With DD-r2SCAN, we obtain for Hf-site Ti neighboring an O vacancy in monoclinic HfO<sub>2</sub> (P2<sub>1</sub>/c) (most stable geometry for each charge state) (remark: the supercell may bias an open shell's anisotropy; not checked against measurements) a slope of the defect formation energy versus biaxial strain in the (001) plane (tensile positive) for charge state 0 of 52 meV/% and a strain derivative of the defect formation energy under uniaxial tension along [100], charge state 0 of 5 meV/%.
With HSEsol, we obtain for Sn-site In neighboring Sn-site In in rutile SnO<sub>2</sub> (most stable geometry for each charge state) (remark: the supercell may bias an open shell's anisotropy; not checked against measurements) a slope of the defect formation energy versus biaxial strain in the (001) plane (tensile positive) for charge state 0 of -145 meV/%, a strain derivative of the defect formation energy for uniaxial stress along [100] (tensile strain positive), charge state 0, minimum over defect orientations of -32 meV/% and a maximum ∂E<sub>form</sub>/∂ε over orientations, uniaxial tension along [100] with lateral relaxation, charge state 0 of -26 meV/%.
With r²SCAN, we obtain for Mg-site Re in rock-salt MgO (most stable geometry for each charge state) (remark: the supercell may bias an open shell's anisotropy; not checked against measurements) a biaxial strain coefficient of the defect formation energy ((001) plane, tensile positive), lowest value over all orientations, charge state 0 of -63 meV/%, a (dE_f/dε_∥)_max over orientations, (001) biaxial strain, tension positive, q = 0 of -30 meV/%, a strain derivative of the defect formation energy for uniaxial stress along [110] (tensile strain positive), charge state 0, minimum over defect orientations of -30 meV/% and a maximum ∂E<sub>form</sub>/∂ε over orientations, uniaxial tension along [110] with lateral relaxation, charge state 0 of -14 meV/%.
Calculations on Zr on Si's site next to a vacancy of Si in α-quartz SiO2 (P3221) (in its lowest form at each charge) with r²SCAN (remark: the supercell may bias an open shell's anisotropy; depends on the cell's size; not checked against measurements) yield a dE_f/dε_∥ ((001) biaxial strain, tension positive, charge state -1, E<sub>F</sub> = E<sub>VBM</sub>) of -30 meV/%, a strain derivative of the defect formation energy for uniaxial stress along [100] (tensile strain positive), charge state -1, E<sub>F</sub> at the VBM, minimum over defect orientations of -71 meV/% and a maximum strain derivative of the defect formation energy over orientations, uniaxial tension along [100], charge state -1, Fermi level at the VBM of 86 meV/%.